Within VASP (PBEsol with hybrid band edges), cubic (3C) SiC with aluminum doping of 10^20.5 cm⁻³, grown at 1400 °C, an anion share of 0.9 and a hydrogen pressure of 10^−1 bar (remark: hydrogen from H2 or its compound with the anion, whichever gives it the lower chemical potential) is found to have a log10 of the hole concentration in cm⁻³ of 20.06, a decimal logarithm of the compensation charge density in cm⁻³ of 20 and a supersaturation expressed as a chemical potential difference of 0.820 eV.